We ran r²SCAN + spin-orbit coupling on Ga(HF2)F2 (space group C2/c) and found that its valence-band spin splitting is 0.00 meV, its valence-band spin-splitting coefficient α is 0.00 eV Å, its spin-splitting energy ΔE (CB) is 0.00 meV and its conduction band spin splitting parameter α_c is 0.00 eV Å.